TiV2Ir(1 1 0) slab (Ama2, No. 40), slab thickness = 3.9 Å; DFT (r2SCAN); average nearest-neighbor distance 2.282 angstrom; slab thickness between the outermost nuclei 2.693 angstrom; minimum nearest-neighbour distance 2.033 angstrom
TiVS4 (I41md, No. 109); DFT (LDA) (remark: doubtful: it includes the strain energy of another functional's geometry); mixing energy relative to TiS2 and VS2 in the P42/mnm structure 14.89 meV per atom
Rb2PdH2(1 1 0) slab (I4/mmm, No. 139), slab thickness = 9.0 Å; DFT (r2SCAN); conduction band minimum below the vacuum level 1.6 eV
Bi2Sb2Se3Te3, 2D sheet; HISS; E_vac − E_VBM 5.9 eV